- Ni2PtCoSi4 (space group Pm): PBE density of states within about 0.2 eV of the Fermi level 0.287 states/eV per atom
- BaSrRu2O6 (space group Fm-3m), -1% biaxial strain in the (111) plane: LDA density of states within about 0.2 eV of the Fermi level 0.799 states/eV per atom, spin polarisation near the Fermi level 7.05 %, largest spin moment on one atom 0.649 μB
- beta-H2CoO2, ε_biax = -1% in the (0001) plane: r2SCAN+rVV10 (remark: doubtful: the average over energy may be far from the value at the Fermi level itself, and can even change the other way) density of states within about 0.2 eV of the Fermi level 0.987 states/eV per atom
- PtRuMn6N2 (space group P4/mmm): PBE (remark: doubtful) density of states within about 0.2 eV of the Fermi level 0.707 states/eV per atom, spin polarisation near the Fermi level 12.92 %, largest spin moment on one atom 3.230 μB
- Al4NiTi (space group Amm2), [100]–[001] shear strain: +4.5%: PBEsol density of states within about 0.2 eV of the Fermi level 0.537 states/eV per atom, energy relative to the unstrained cell 8.500 meV/atom, shear stress 4.209 GPa
- Pt3Ir3Hf2B2 (space group P4mm): LDA density of states within about 0.2 eV of the Fermi level 0.388 states/eV per atom
- Hg3SeTe2 (space group C222), on the lattice of Cd3SeTe2: PBE density of states within about 0.2 eV of the Fermi level 0.039 states/eV per atom
- C54 titanium digermanide (space group Fddd), under uniaxial strain of +1.5% in the [010] direction: PBEsol density of states within about 0.2 eV of the Fermi level 0.362 states/eV per atom, energy relative to the unstrained cell 2.597 meV/atom, uniaxial stress, positive in tension 3.643 GPa
- PbTl2GeTe2, sheet, +1.2% uniaxial strain along a shortest lattice vector: PBEsol (remark: doubtful) density of states within about 0.2 eV of the Fermi level 0.052 states/eV per atom
- Ag3Cu2In (space group P-6m2), +1.5% biaxial strain in the (0001) plane: PW91 (remark: doubtful) density of states within about 0.2 eV of the Fermi level 0.258 states/eV per atom, energy relative to the unstrained cell 3.944 meV/atom
- Si5C (space group I-4m2), under uniaxial strain of -1% in the [001] direction: PBEsol density of states within about 0.2 eV of the Fermi level 0.063 states/eV per atom
- NiMo2 (space group Fm-3m): PBE density of states within about 0.2 eV of the Fermi level 1.324 states/eV per atom
- austenite (iron): PBEsol (remark: not the ground state) density of states within about 0.2 eV of the Fermi level 1.604 states/eV per atom, mean Fermi velocity 3.823 10⁵ m/s, spin polarisation near the Fermi level -8.35 %, Young's modulus (Hill average) 465.2 GPa, elastic constant C11 419.1 GPa, elastic constant C44 265.2 GPa; vs experiment: Young's modulus = 120 GPa (austenite (fcc), 1185 K, dynamic technique), C11 = 154 GPa (γ (fcc), single crystal, 1428 K, adiabatic, approximate), C44 = 77 GPa (fcc, 1428 K)
- Sr2ZrRuO6 (space group I4/m), at 1.5 GPa: PBEsol density of states within about 0.2 eV of the Fermi level 0.259 states/eV per atom, spin polarisation near the Fermi level -91.57 %, largest spin moment on one atom 1.386 μB
- WTa2Ge6 (space group C222), uniaxial strain ∥ [100]: -4.5%, transverse dimensions constant: PBE density of states within about 0.2 eV of the Fermi level 0.306 states/eV per atom, energy relative to the unstrained cell 32.93 meV/atom, uniaxial stress, positive in tension -15.29 GPa
- Ni3CoSi4 (space group Pm), ε_biax = +3% in the (100) plane: optB88-vdW density of states within about 0.2 eV of the Fermi level 0.299 states/eV per atom